With PET-MAD-S 1.6 (machine-learned potential), we obtain for an atomically thin sheet of SnTe2Zn (biaxially strained in plane by -1.5%) a strain energy per atom of 3.629 meV atom⁻¹ and an average in-plane stress (tensile positive) of -0.997 N/m.

With PET-MAD-S 1.6 (machine-learned potential), we obtain for AlTi in P2/m, no. 10 (strained +1.5% in shear between [001] and [010]) a strain energy per atom of 0.877 meV atom⁻¹ and a tangential stress of 1.128 GPa.

Calculations on Mo2Se7TeW2 in Pm, no. 6 (+2% equibiaxial strain in (001)) with GFN1-xTB (tight binding) yield a strain energy per atom of 7.777 meV atom⁻¹ and a mean in-plane stress (negative in compression) of 3.107 GPa.

Calculations on Mn3O6Te in R-3, no. 148 (uniaxial strain ∥ [11-20]: +0.5%) with MACE-MPA-0 (machine-learned potential) yield a strain energy per atom of 0.132 meV atom⁻¹ and an applied uniaxial stress (σ > 0 for tension) of 0.662 GPa.